Calculated properties

disordered RuO₂ on Ru(0001) with an OH density of 3.8 nm⁻² (ruthenium native-oxide model), reaction O-H* + Ru(tmm)(CO)3 → O-Ru(CO)3(tmm·H)* (Ru(tmm)(CO)3 = tricarbonyl(trimethylenemethane)ruthenium) at a full inhibitor layer of bis(dimethylamino)dimethylsilane (bound by SiMe2(NMe2)2 + H* → SiC4H12N* + C2H7N; 1.9 per nm²), 1.57 nm² periodic slab model by r2SCAN+rVV10 (remark: not checked against measurements; from a constrained structure, not a true saddle; one patch of a glass that a learned potential made; the true top may be higher) => ETS − E(separated reactants) 0.88 eV, ΔETS, inhibited minus uninhibited surface, each at its best site 0.97 eV
bare Cu(111) slab, reaction Mn(EtCp)2 → C14H17Mn* + H* (by C-H scission; Mn(EtCp)2 = bis(ethylcyclopentadienyl)manganese), 0.88 nm² periodic slab model by optB88-vdW//r2SCAN+rVV10 (remark: r2SCAN+rVV10 missed its lab check on barriers; crowded by its periodic images; the gas's spin state is unsure) => ETS − E(separated reactants) -1.62 eV
amorphous WO3 with 4.1 OH per nm² (a model of tungsten's native oxide), carrying the product of O-H* + Mo(MeCp)(CO)2(NO) → O-Mo(CO)2(NO)* + MeCpH, reaction Mo(CO)2(NO)* + H2 → MoH(CO)2(NO)* + H* (with that H on an atom that held the fragment), 1.46 nm² cell by HSE06-D3(BJ)//r2SCAN+rVV10 (remark: not checked against measurements; a lower path may exist; one patch of a glass that a learned potential made; the path was followed in a higher electronic state; the precursor's own reaction is doubtful) => ETS − E(separated reactants) 1.19 eV
hydroxylated h-La₂O₃(0001) with 10.0 OH nm⁻², reaction [C6H5N]H* + Hf(NMe2)4 → [C6H5N]Hf(NMe2)3* + HNMe2 (Hf(NMe2)4 = tetrakis(dimethylamido)hafnium) at a full inhibitor layer of aniline (bound by aniline + OH* → C6H6N* + H2O; 3.3 per nm²), less one molecule per cell,, 1.20 nm² periodic slab model by optB88-vdW//r2SCAN+rVV10 (remark: not checked against measurements; the slab has a lower form; the surface has many forms, and lower ones may exist) => ETS − E(separated reactants) 0.12 eV, energy barrier with respect to the adsorbed state 1.28 eV, ΔE_rxn (separated reactants → adsorbed products) -0.30 eV, overall energy change of reaction from isolated reactants to isolated products -0.23 eV
TiN(111) capped by 1 ML O in the next-layer N positions, with one in three O bearing H, reaction O-H* + Ru(cymene)(chd) → O-Ru(chd)(cymene·H)* (Ru(cymene)(chd) = (1,3-cyclohexadiene)(p-cymene)ruthenium), 0.93 nm² periodic slab model by rev-vdW-DF2//r2SCAN+rVV10 (remark: r2SCAN+rVV10 missed its lab check on barriers; from a constrained structure, not a true saddle) => ETS − E(separated reactants) 0.22 eV
amorphous MoO₃ with an OH density of 4.1 nm⁻², as a model of native Mo oxide, reaction RuCp2 → C10H9Ru* + H* (by C-H scission, and then H2O leaves to the gas, taking the surface's OH with it; RuCp2 = bis(cyclopentadienyl)ruthenium), 1.46 nm² periodic slab model by HSE06-D3(BJ)//r2SCAN+rVV10 (remark: r2SCAN+rVV10 missed its lab check on barriers; a lower path may exist; a spin crossing wasn't calculated; a structure isn't fully relaxed; from a constrained structure, not a true saddle; its electronic state is in doubt; one patch of a glass that a learned potential made; the path was followed in a higher electronic state) => ETS − E(separated reactants) 0.49 eV
OH-terminated amorphous HfO₂ (6.7 OH nm⁻²), reaction O-H* + Hf(NO3)4 → O-Hf(NO3)3* + HNO3 at a full inhibitor layer of bis(dimethylamino)dimethylsilane (bound by SiMe2(NMe2)2 + H* → SiC4H12N* + C2H7N; 1.7 per nm²), 1.19 nm² periodic slab model by rev-vdW-DF2//r2SCAN+rVV10 (remark: not checked against measurements; an unconfirmed saddle; one patch of a glass that a learned potential made) => ETS − E(separated reactants) -0.57 eV, ΔETS, inhibited minus uninhibited surface, each at its best site 0.57 eV
bare Pt(111) slab, reaction Ru(tmm)(CO)3 → Ru(tmm)(CO)2* + CO* (Ru(tmm)(CO)3 = tricarbonyl(trimethylenemethane)ruthenium) at a full inhibitor layer of pyridine (bound by pyridine → C5H4N* + ½ H2; 4.2 per nm²), 1.67 nm² periodic slab model by r2SCAN+rVV10 (remark: not checked against measurements; an unconfirmed saddle) => ETS − E(separated reactants) 1.39 eV, energy barrier with respect to the adsorbed state 1.90 eV, ΔETS, inhibited minus uninhibited surface, each at its best site 5.09 eV
bare Mo(110) slab, reaction [O]* + Mo(cht)(CO)3 → [O]Mo(cht)(CO)2* + CO (Mo(cht)(CO)3 = tricarbonyl(cycloheptatriene)molybdenum) at a full inhibitor layer of acetic acid (bound by AcOH → C2H3O* + O* + ½ H2; 3.9 per nm²), 1.54 nm² periodic slab model by r2SCAN+rVV10 (remark: not checked against measurements; from a constrained structure, not a true saddle) => ETS − E(separated reactants) 0.40 eV, energy barrier with respect to the adsorbed state 1.23 eV
bare Rh(111) slab, reaction Ru(EtCp)2 → C14H17Ru* + H* (by C-H scission; Ru(EtCp)2 = bis(ethylcyclopentadienyl)ruthenium) at a full inhibitor layer of aniline (bound by aniline → C6H6N* + ½ H2; 3.0 per nm²), 0.99 nm² periodic slab model by r2SCAN+rVV10 (remark: not checked against measurements; r2SCAN+rVV10's magnetism here may be an artefact) => ETS − E(separated reactants) 0.74 eV, ΔETS, inhibited minus uninhibited surface, each at its best site 2.60 eV, ΔE_rxn (separated reactants → adsorbed products) 0.49 eV
amorphous SiO2 with 4.1 OH per nm², reaction O-H* + HfCp(NMe2)3 → O-Hf(C5H5)(NMe2)2* + HNMe2 (HfCp(NMe2)3 = (cyclopentadienyl)tris(dimethylamido)hafnium) at a full inhibitor layer of CF3COOH (bound by CF3COOH + OH* → C2O2F3* + H2O; 3.4 per nm²), less one molecule per cell,, 1.45 nm² cell by ωB97M-V//r2SCAN+rVV10 (remark: not checked against measurements; one patch of a glass that a learned potential made; the slab has a lower form) => ETS − E(separated reactants) -0.84 eV, ΔETS, inhibited minus uninhibited surface, each at its best site 0.87 eV, ΔE_rxn (separated reactants → adsorbed products) -1.47 eV, overall energy change of reaction from isolated reactants to isolated products -1.11 eV
amorphous Si3N4 with 4.3 NH2 and 4.3 NH per nm², reaction [C6H5O]* + Hf(NMe2)4 → NMe2* + [C6H5O]Hf(NMe2)3 (Hf(NMe2)4 = tetrakis(dimethylamido)hafnium) at a full inhibitor layer of phenol (bound by phenol → C6H5O* + H*; 1.7 per nm²), 1.16 nm² cell by HSE06-D3(BJ)//r2SCAN+rVV10 (remark: not checked against measurements; from a constrained structure, not a true saddle; its edge-sharing tetrahedra may be unusually reactive; one patch of a glass that a learned potential made; the slab has a lower form) => ETS − E(separated reactants) 0.81 eV, energy barrier with respect to the adsorbed state 2.05 eV
bare Ir(111) slab, reaction MoO2Cl2 → MoO2Cl* + Cl* at a full inhibitor layer of (dimethylamino)trimethylsilane (bound by SiMe3(NMe2) → SiC5H14N* + ½ H2; 1.9 per nm²), less one molecule per cell,, 1.59 nm² periodic slab model by optB88-vdW//r2SCAN+rVV10 (remark: not checked against measurements) => ETS − E(separated reactants) -2.08 eV, ΔETS, inhibited minus uninhibited surface, each at its best site -0.27 eV, ΔE_rxn (separated reactants → adsorbed products) -2.16 eV
wurtzite-type CoO(0001) surface with a bridging OH coverage of 5.7 nm⁻² (model of the native oxide of Co), reaction O-[C3H9Si]* + Ru(EtCp)2 → O-Ru(EtCp)* + [C3H9Si]EtCp (Ru(EtCp)2 = bis(ethylcyclopentadienyl)ruthenium) at a full inhibitor layer of (dimethylamino)trimethylsilane (bound by SiMe3(NMe2) + H* → SiC3H9* + C2H7N; 2.8 per nm²), less one molecule per cell,, 1.40 nm² periodic slab model by HSE06-D3(BJ)//r2SCAN+rVV10 (remark: not checked against measurements; a higher saddle may lie on the way; from a constrained structure, not a true saddle) => ETS − E(separated reactants) 3.51 eV, energy barrier with respect to the adsorbed state 4.57 eV
bare WC(0001), ending in W, reaction [C6H6N]* + Ru(tmm)(CO)3 → [C6H6N]Ru(tmm)(CO)2* + CO (Ru(tmm)(CO)3 = tricarbonyl(trimethylenemethane)ruthenium) at a full inhibitor layer of aniline (bound by aniline → C6H6N* + ½ H2; 3.4 per nm²), less one molecule per cell,, 0.88 nm² cell by r2SCAN+rVV10 (remark: not checked against measurements; from a constrained structure, not a true saddle; the layer has a lower form) => ETS − E(separated reactants) 0.73 eV, energy barrier with respect to the adsorbed state 2.48 eV
2×1 reconstruction of Si(100) with one NH₂ and one H coadsorbed on each dimer and NH₂ at the same end of every dimer in a row, reaction [C4H9S]* + MoO2Cl2 → Cl* + [C4H9S]MoO2Cl at a full inhibitor layer of butanethiol (bound by BuSH + NH2* → C4H9S* + NH3; 3.4 per nm²), 1.18 nm² periodic slab model by r2SCAN+rVV10 (remark: not checked against measurements; an unconfirmed saddle) => ETS − E(separated reactants) 0.84 eV, energy barrier with respect to the adsorbed state 1.25 eV